r2SCAN meta-GGA gives CaHf2TeO8 (Cmmm, orthorhombic) a shear modulus of 91.0 GPa, a Young's modulus of 235 GPa, a Poisson coefficient of 0.29, a theoretical density of 7.15 g/cm^3, a bulk modulus under hydrostatic loading of 187 GPa and a universal anisotropy factor A_U of 1.5.